Computed values

BaCaSi (P4/nmm) | DFT-r2SCAN (remark: may be too low, without LO-TO splitting) | highest lattice vibrational frequency: 266 cm-1
FeCa3N3 (P63/m) | DFT-r2SCAN (remark: may be too low, without LO-TO splitting) | highest lattice vibrational frequency: 742 cm-1
silver zinc tin sulfide (Ag2ZnSnS4) (I-42m) | DFT-r2SCAN | highest lattice vibrational frequency: 357 cm-1 | frequency of the highest longitudinal optical (LO) mode at the Γ point: 354 cm-1 | average phonon frequency: 177 cm-1 | TD derived from the average phonon frequency: 339 K | largest phonon DOS gap: 33 cm-1 | ZPVE: 32.9 meV atom⁻¹
nitric acid monohydrate ((H3O)NO3) (Pna21) | r²SCAN+rVV10 | highest lattice vibrational frequency: 2996 cm-1 | frequency of the highest longitudinal optical (LO) mode at the Γ point: 2996 cm-1 | average phonon frequency: 968 cm-1 | TD derived from the average phonon frequency: 1857 K | largest phonon DOS gap: 889 cm-1 | ZPVE: 180.0 meV atom⁻¹